DFT results

crystal	space group	system	functional	remark	result
tetragonal Ta5Ge3	I4/mcm	(110) surface, top layer half a plane of Ge, then 2 Ta	r²SCAN	-	half the trace of the surface stress tensor (tensile positive) 4.0 N/m
tetragonal Cu4MgY5	P4/mmm	(100) surface, top layer MgCu4, then 5 Y	r²SCAN	-	WF 4.1 eV
zinc blende BeTe	-	oxygen substitutional on tellurium	r2SCAN with HSE06 band edges	-	(0/-2) level relative to the valence band maximum 1.45 eV; (0/-2) level's depth below the conduction band minimum 1.24 eV
tetragonal Ba2TeSe2	I4/mmm	arsenic substitutional on selenium	r2SCAN+rVV10 with HSE06 band edges	-	(0/-1) level relative to the valence band maximum 0.83 eV; (0/-1) level's depth below the conduction band minimum 1.13 eV
orthorhombic Sr2BaO3	Immm	nitrogen substitutional on oxygen, site 4j at 0.5 0 0.18, in the growth that favours it most	r2SCAN with HSE06 band edges	-	charge-state +1 formation energy (EF at the VB maximum) 0.35 eV; charge-state 0 formation energy (EF at the VB maximum) 1.25 eV; charge-state -1 formation energy (EF at the VB maximum) 3.49 eV
tetragonal Mg2GeSe4	I-42m	-	r2SCAN+rVV10	-	ΔHf -0.9 eV per atom
Co13Ir2	P-1	(212) surface, ending in Co13Ir2 over Co13Ir2	r²SCAN	-	half the trace of the surface stress tensor (tensile positive) 3.2 N/m
4H-SiC	P63mc	interstitial P	r2SCAN with HSE06 band edges	further charges may be stable	(+3/+1) level relative to the valence band maximum 1.10 eV; (+3/+1) level's depth below the conduction band minimum 2.04 eV; (+1/-1) level relative to the valence band maximum 2.29 eV; (+1/-1) level's depth below the conduction band minimum 0.85 eV
L12 Ni3Pt	Pm-3m	dilute Ta solute	r²SCAN	it replaces Ni	ΔH_soln (at solute saturation) 0.71 eV; ΔV 6.8 Å³ per solute atom; magnetic moment m of the solute -0.1 μB
monoclinic ZnRb2I4	P2_1/m	(001) surface, top layer Rb, then I, from the bulk band edges	HSE06	-	ionization potential 5.7 eV
triclinic Na2H4Te2O7	P-1	(010) surface, top layer H, then H, O, HO and H	r²SCAN	-	half the trace of the surface stress tensor (tensile positive) 0.0 N/m
trigonal Ga2Mg2SeS4	P-3m1	gallium-site vacancy, in the growth that favours it most	r2SCAN+rVV10 with HSE06 band edges	further charges may be stable	formation energy (EF = Eg/2) 1.35 eV
AgAl5S8	F-43m	(110) surface, ending in S (out of AlS2) over AlS (out of AlS2) and AgAl3S4, from the bulk band edges	r²SCAN	-	EA 3.9 eV
monoclinic Ba2Sc2B4O11	C2/c	zirconium substitutional on scandium, site 4c at 0.25 0.25 0	r2SCAN with HSE06 band edges	further charges may be stable	unpaired-electron count n_unp at a net charge of +1 0.00; unpaired-electron count n_unp at a net charge of 0 1
hexagonal HoHSe	P-6m2	(0001) surface, top layer half a plane of Se, then HoH	r²SCAN	4f levels left out	onset of empty surface states below the bulk CB edge 0.16 eV; half the trace of the surface stress tensor (tensile positive) -0.4 N/m
Sr2GaAsSe5	Cmc21	(010) surface, ending in half a plane of Se over Se	r2SCAN+rVV10	-	energy of occupied surface states above the valence band maximum 0.37 eV; half the trace of the surface stress tensor (tensile positive) 0.4 N/m
AgZn2InTe4	I-42m	Zn on Ag's site	r2SCAN+rVV10 with HSE06 band edges	-	(+1/0) level relative to the valence band maximum 1.52 eV; (+1/0) level's depth below the conduction band minimum 0.01 eV
Zr3Zn3N	Fd-3m	(111) surface, ending in Zn3N over Zn and, on the other side, ending in Zn over 3 Zr	r²SCAN	-	avg. surface energy γs 1.88 J/m^2; mean tensile surface stress averaged over in-plane directions 0.2 N/m
orthorhombic PuOCl2	Immm	-	r2SCAN+rVV10	-	exfoliation energy per unit area 14.6 meV Å⁻²; E_exf 64 meV atom⁻¹; monolayer IP 6.61 eV
K3(SeO4)F	I4/mcm	S on O's site	r2SCAN with HSE06 band edges	further charges may be stable	PL FWHM (300 K, electron capture, initial charge +1) 0.78 eV
α-quartz SiO2	-	oxygen-site vacancy adjacent to a sulfur substitutional on oxygen	PBE0	S_O–v_O(-2) has rearranged away from the named sites; the host may rearrange around S_O–v_O(-2)	(-1/-2) level relative to the valence band maximum 8.11 eV
Cu2ZnSn0.5Ge0.5S4	Pmn2_1	substitutionally disordered alloy	r²SCAN	-	cell volume per atom 19 Å^3/atom
Fe0.5Zn0.5Ta2O6	P42/mnm	random alloy	r2SCAN+U	-	ΔHf -2.9 eV per atom
monoclinic Zn4Cu2Sr9O14	C2/m	oxygen-site vacancy, site 4i at 0.08 0 0.59, in the growth that favours it most	r2SCAN with HSE06 band edges	-	formation energy (EF = Eg/2) 2.31 eV
monoclinic In2ZnTeS3	P2/m	-	r2SCAN+rVV10	-	monolayer thickness between outermost atomic centers 10.24 Å; d_interlayer (bulk) 12.94 Å; minimum interlayer atom–atom distance 3.95 Å
Na2CdCl4	Pbam	(010) surface, ending in Cl over Na, from the bulk band edges	r²SCAN	-	ionization potential 7.1 eV
NaBa2OsO6	Fm-3m	-	r²SCAN	-	density of states at the Fermi level with spin-orbit coupling 0.35 per eV per atom
Ca2Al2Hf2O9	Pbcn	Hf on Ca's site	HSE06	-	(+2/+1) level relative to the valence band maximum 5.37 eV; (+2/+1) level's depth below the conduction band minimum 1.47 eV; (+1/0) level relative to the valence band maximum 5.66 eV; (+1/0) level's depth below the conduction band minimum 1.19 eV; (0/-1) level relative to the valence band maximum 5.75 eV; (0/-1) level's depth below the conduction band minimum 1.10 eV
huntite-type YGa3B4O12	-	(11-23) surface, top layer O (out of BO), then half a plane of B, Y, half a plane of O, O, O, half a plane of Ga, BO, 2 O, half a plane of O and Ga, from the bulk band edges	HSE06	-	ionization potential 8.3 eV
rutile TiO2	-	oxygen-site vacancy adjacent to a fluorine substitutional on oxygen	HSE06	sensitive to the host's soft mode	magnetic moment (q = +1) 2 μB; magnetic moment (q = 0) 3 μB
cubic MgLi2Si	P-43m	-	r2SCAN with HSE06 band edges	-	p-type pinning level above the valence band edge -0.23 eV; n-type doping limit below the CBM 0.63 eV
rhombohedral Al10ZnO16	R3m	magnesium substitutional on aluminum, site 3a at 0 0 0.62, in the growth that favours it most	r2SCAN with HSE06 band edges	further charges may be stable	formation energy (EF = Eg/2) -1.00 eV